DFT results

HfO2 with the monoclinic P21/c structure and 6.25% cationic substitution by Si, in-plane lattice fixed to the polar phase's (001) plane at -3% biaxial strain, most stable orientation of this phase, one Hf30Si2O64 special quasirandom structure / DFT-LDA (remark: not checked against measurements) / shortest edge of the pseudocubic cell: 4.800 Å / middle edge of the pseudocubic cell: 5.051 Å / longest edge of the pseudocubic cell: 5.315 Å